ωB97M-V/SMD//B3LYP-D4 with no outer waters run on [Pb(HO₂)₃]⁻ anion in water, distorted trigonal pyramidal, singlet, ligand bound by 3 O, protonated at O ×3; ligand, in any protonation state: peroxide finished: Pb–O(ligand) Wiberg bond index = 0.42